{"compound": "H interstitial in low-density amorphous InGaZnO4 (5.24 g/cm³)", "system": "168-atom sample no. 7, Fermi level at the conduction band minimum, against ½H2", "method": "DD-PBE0", "remark": "a learned potential made the glass; not checked against measurements; includes a lasting rearrangement of the glass", "formation energy of a hydroxyl with two nearby trapped electrons at the most stable site in charge state -1 [eV]": -1.37}